## aqueous Si-Ge scission with NH2O⁻ as the etching species (SiH(GeH3)(OH)-GeH3 cluster for SiGe), 3 additional explicit H₂O, etchant at 1 mol L⁻¹, associative reaction path
r²SCAN-D4/SMD//B3LYP-D4 results
remark: this method missed its lab check; ωB97M-V's barriers for Ge and SiGe are far above those from measured etch rates
Gibbs free energy of activation ΔG‡ at 25 °C for the greatest climb from the reactants or any previously reached minimum: 36.8 kJ/mol
per-bond log10 TST rate (rate in s⁻¹) for 1 M etchant at T = 25 °C: 6.3

## scission by HF(aq) with HCl(aq) of the Si–N bond in the Si(OH)F2-NHSiH3 cluster model of SiN_x, 1 M pre-complexed etchant, +3 explicit H2O, associative route
ωB97M-V/C-PCM//B3LYP-D4 results
remark: this method missed its lab check; ωB97M-V's Si-N barriers are far below those from measured etch rates
Gibbs free energy of activation ΔG‡ at 25 °C for the greatest climb from the reactants or any previously reached minimum: 37.2 kJ/mol
log10 of the per-bond transition state theory rate in s⁻¹ at 25 °C with 1 M preformed etchant complex: 6.3

## rupture of the Si–N linkage of Si(OH)3–NHSiH3 (a molecular model of silicon nitride) on reaction with the F⁻ ion in water, associative alternative to the lowest reaction path identified, at 1 M etchant with 2 more explicit waters
ωB97M-V/SMD//B3LYP-D4 results
remark: this method missed its lab check; ωB97M-V's Si-N barriers are far below those from measured etch rates
Gibbs free energy of activation ΔG‡ at 25 °C for the greatest climb from the reactants or any previously reached minimum: 55.9 kJ/mol

## aqueous Si-Ge scission with HF2⁻ as the etching species (SiH2(GeH3)-GeH3 cluster for SiGe), associative alternative to the lowest reaction path identified, at 1 M etchant with 4 more explicit waters
ωB97M-V/SMD//B3LYP-D4 results
remark: this method missed its lab check; rough, as a constrained structure stands in for a saddle; ωB97M-V's barriers for Ge and SiGe are far above those from measured etch rates
Gibbs free energy of activation ΔG‡ at 25 °C for the greatest climb from the reactants or any previously reached minimum: 92.8 kJ/mol

## oxidation of the Ge-Si bond of GeH(SiH3)(OH)-SiH3, a molecular model of SiGe, by CH₃C(O)OOH with HF in aqueous solution, stepwise oxidation by 1 molar preassociated etchant with 3 added explicit waters
r²SCAN-D4/SMD//B3LYP-D4 results
remark: this method missed its lab check; ωB97M-V's barriers for Ge and SiGe are far above those from measured etch rates
Gibbs free energy of activation ΔG‡ at 25 °C for the greatest climb from the reactants or any previously reached minimum: 54.7 kJ/mol
log10 of the per-bond transition state theory rate in s⁻¹ at 25 °C with 1 M preformed etchant complex: 3.2

## NH3-aided aqueous reaction of water with the SiCN model cluster Si(CH3)2(NH2)-NHSiH3 that breaks the Si–N bond, 3 additional explicit H₂O, etchant at 1 mol L⁻¹, associative reaction path
r²SCAN-D4/SMD//B3LYP-D4 results
remark: this method missed its lab check; ωB97M-V's Si-N barriers are far below those from measured etch rates
Gibbs free energy of activation ΔG‡ at 25 °C for the greatest climb from the reactants or any previously reached minimum: 79.7 kJ/mol
per-bond log10 TST rate (rate in s⁻¹) for 1 M etchant at T = 25 °C: -1.2

## the aqueous cleavage of the Si-O bond of Si(CH3)(OH)2-OSiH3 (a cluster model of a low-k organosilicate) by acid hydrolysis with H3O⁺, no further explicit waters, etchant at 1 mol/L, associative path
r²SCAN-D4/SMD//B3LYP-D4 results
remark: this method missed its lab check; with so few waters the barrier may be far off
Gibbs free energy of activation ΔG‡ at 25 °C for the greatest climb from the reactants or any previously reached minimum: 80.4 kJ/mol
per-bond log10 TST rate (rate in s⁻¹) for 1 M etchant at T = 25 °C: -1.3

## In–As oxidation by H2O2(aq) in InAs modeled as the In(OH)2(H2O)-AsH2 cluster, with 6 more explicit water molecules and 1 mol dm⁻³ etchant, oxidation in more than one step, not the most favourable route found
PBE0-D3(BJ)/SMD//B3LYP-D4 results
remark: this method missed its lab check; the metal has fewer neighbors than in many solids, so may react far more easily than its film; the metal may hold too few waters; ωB97M-V's barriers on metals are below measured ones
Gibbs free energy of activation ΔG‡ at 25 °C for the greatest climb from the reactants or any previously reached minimum: 96.3 kJ/mol